Calculated properties

orthorhombic NiPdTi2 (No. 65)
functional: DFT (PBEsol)
density of states within about 0.4 eV of the Fermi energy: 1.218 states/eV per atom
G_Hill: 52.74 GPa
modulus of elasticity (Hill average): 143.7 GPa
Poisson's ratio from the Hill-averaged bulk and shear moduli: 0.362
longitudinal wave velocity of the polycrystalline aggregate: 5.607 km/s
isotropic aggregate V_S: 2.608 km/s

orthorhombic AgC4N3 (No. 46), sheet, number of layers: 1
functional: HLE16
remark: doubtful
electron effective mass: 3.39 mₑ